First-principles data

Mg-Zn-Al compound Mg3Zn8Al [R3m], Sn at the Al position (SnAl), 1 of 4 replaced by r2SCAN+SOC (remark: doubtful: it includes the strain energy of another functional's geometry) -> substitution energy 0.3 eV
Al4PAs3 [P3m1], (11-20) surface, 9.9 Å film by DFT (LDA) -> calculated band gap 1.6 eV
Si5C7 [Pm], As substituting for Si (site 5 of 5), 1 in 20 by r2SCAN+D3(BJ) -> substitution energy 2.4 eV
Mg-Y-Ir-Pt compound Mg3Y3IrPt2 [P-62m], (10-10) surface plane, 12.6 Å thick by DFT (LDA) -> calculated band gap 0.0 eV
CoPtNi3Al3 [P4mm], (110) surface, 6.0 Å film by r2SCAN+rVV10 -> work function 5.0 eV
scandium nickel arsenide (ScNi4As2) [P4_2/mnm], neutral Ni vacancy defect (VNi), 28-atom cell, chemical potentials of the pure elements by DFT-PBEsol -> formation energy 0.9 eV
La-Ti-Ir compound LaTi2Ir2 [I4/mmm], neutral Ir-on-Ti antisite (IrTi), 25-atom cell, chemical potentials of the pure elements by DFT-r2SCAN -> formation energy 0.8 eV
uranium copper phosphide (UCu2P2) [P-3m1], (11-20) surface plane, 5.8 Å thick by PBEsol+D3(BJ)-ATM -> work function 3.8 eV